DFT results

Task: estimate the r2SCAN with semicore states result for an O atom (bonded to 2 In, 1 Ga and 1 Zn at 1.90 to 2.31 Å) in a-InGaZnO<sub>4</sub> obtained at a quenching rate of 3 K ps⁻¹ (sample 5, generated by quenching, no defect introduced) (remark: such values missed their lab check; a learned potential made the glass; the sign means little, as η is near 1).
Answer: nuclear quadrupole coupling constant C_Q of ¹⁷O 3.04 MHz